Computed values

Formula, Functional, Remark, Nearest-neighbor Si distance at the lowest-energy site [Å], "Adsorption height at the most stable site, measured from the clean surface's topmost atom [Å]", Bader charge at the preferred adsorption site [e], Magnitude of the adatom's Hirshfeld magnetic moment (spin only) at the lowest-energy site [μB]
single Cu adatom on bare C54-TiSi2(001), r2SCAN+rVV10, "a lower site may have been missed; the adatom is metastable, as it's lower once it enters or rearranges the surface; the thin slab distorts; the surface is metastable, as it has a lower form", 2.29, 0.43, -0.27, 0.00